First-principles data

Calculations on YGeBO₅ (C2/c) with TASK yield a theoretical smallest vertical gap minus fundamental gap at the TASK level of 0.18 eV.
With TASK, we obtain for ThNdB₂CN₃ (R32) (remark: 4f levels left out) a theoretical smallest vertical gap minus fundamental gap at the TASK level of 0.01 eV.
Calculations on Pt₂Lu₂O₇ (Fd3̄m) with TASK yield a theoretical smallest vertical gap minus fundamental gap at the TASK level of 0.42 eV.
Calculations on α-aluminium trifluoride (R3̄c) with TASK yield a theoretical smallest vertical gap minus fundamental gap at the TASK level of 0.00 eV.
With TASK, we obtain for CoFeWTaGeSi (P1) a theoretical smallest vertical gap minus fundamental gap at the TASK level of 0.14 eV.
Calculations on FeWGe (F4̄3m) with TASK yield a theoretical smallest vertical gap minus fundamental gap at the TASK level of 0.83 eV.
With TASK, we obtain for Ga₅AgBa₇Se₁₅ (P31c) a theoretical smallest vertical gap minus fundamental gap at the TASK level of 0.00 eV.
With TASK, we obtain for Be₂BPN₄ (I4̄2m) a theoretical smallest vertical gap minus fundamental gap at the TASK level of 0.00 eV.